Simulation summary

PBEsol on HSE06 geometries run on zircon-type HfSiO4, manganese-for-hafnium substitution, charge -1, spin 2, about C2v symmetry, nucleus: Si with 4 O at 1.61 to 1.63 Å, 2.85 Å from the atom with the most spin (remark: the isotropic part lacks core polarization) finished: ²⁹Si isotropic hf coupling (Axx + Ayy + Azz)/3 = 0.46 MHz, axial component b of the ²⁹Si hyperfine tensor (A∥ = a + 2b) = -0.58 MHz
HSE06 hybrid DFT run on 3C-SiC, beryllium-for-silicon substitution, 3C polytype, charge 0, spin 1, about C2v symmetry, nucleus: Si with 4 C at 1.87 to 1.90 Å, 1.87 Å from the atom with the most spin, mean of 4 alike (remark: the isotropic part lacks core polarization) finished: ²⁹Si isotropic hf coupling (Axx + Ayy + Azz)/3 = 12.4 MHz, axial component b of the ²⁹Si hyperfine tensor (A∥ = a + 2b) = -0.54 MHz
HSE06 hybrid DFT run on diamond cubic Si, defect pair of a substitutional zinc dopant and an interstitial nickel atom, charge 0, spin 1, about C3v symmetry, nucleus: Si with 4 Si at 2.35 to 2.37 Å, 4.3 Å from the atom with the most spin, mean of 6 alike (remark: the ground state is unsure; the isotropic part lacks core polarization) finished: ²⁹Si isotropic hf coupling (Axx + Ayy + Azz)/3 = -4.79 MHz, axial component b of the ²⁹Si hyperfine tensor (A∥ = a + 2b) = -1.14 MHz
PBEsol on HSE06 geometries run on zinc-blende Si0.5Ge0.5, cadmium-for-silicon substitution, an ordered alloy, charge -1, spin 1/2, about Cs symmetry, nucleus: Si with 4 Ge at 2.40 Å, 5.95 Å from the atom with the most spin, mean of 2 alike (remark: sensitive to the k-mesh; the isotropic part lacks core polarization) finished: ²⁹Si isotropic hf coupling (Axx + Ayy + Azz)/3 = -8.17 MHz, axial component b of the ²⁹Si hyperfine tensor (A∥ = a + 2b) = -2.01 MHz
r²SCAN on HSE06 geometries run on m-HfO2, defect pair of a silicon-for-hafnium substitution and an interstitial nitrogen atom, charge +2, spin 1/2, about C1 symmetry, nucleus: Si with 4 O at 1.64 to 1.85 Å and 1 N at 1.78 Å, part of the defect, 1.78 Å from the atom with the most spin (remark: the isotropic part lacks core polarization) finished: ²⁹Si isotropic hf coupling (Axx + Ayy + Azz)/3 = 27.9 MHz, axial component b of the ²⁹Si hyperfine tensor (A∥ = a + 2b) = -0.86 MHz